DFT results

In experiments on PbSe (Fm-3m), the electron affinity is 4.2 eV. When the (001) surface of rock-salt PbSe (Fm-3m) (15.3 Å film) is calculated with PBE, the electron affinity is 3.74 eV.